Calculated properties

optB88-vdW//r²SCAN+rVV10 predicts that the reaction O-H* + Hf(MeCp)2Me(OMe) → O-Hf(MeCp)2(OMe)* + CH4 (Hf(MeCp)2Me(OMe) = methoxo(methyl)bis(methylcyclopentadienyl)hafnium) at a full inhibitor layer of trimethoxy(propyl)silane (bound by Si(nPr)(OMe)3 + H* → SiC5H13O2* + CH4O; 2.8 per nm²) on amorphous SiO2 film surface with an areal OH density of 4.1/nm² (slab cell with a surface area of 1.45 nm²) (remark: not checked against measurements; a structure isn't fully relaxed; from a constrained structure, not a true saddle; one patch of a glass that a learned potential made; the slab has a lower form) has a transition-state energy (relative to the separated reactants) of 3.27 eV, an activation barrier (from the adsorbed state) of 4.27 eV and a shift of the transition-state energy by the inhibitor (inhibited less uninhibited surface, each at its best site) of 4.33 eV.